Within DFT-HSE06, AgAlSnSe4 in I-4 is found to have a computed band gap of 2.10 eV. Experimentally, AgAlSnSe4 (tetragonal) has a band gap of 1.85 eV. tetragonal MgZnS2 in P-4m2 (under biaxial strain of -1% in the (001) plane) was studied in OFR2, where its mean atomic volume equals 20.6 A^3/atom.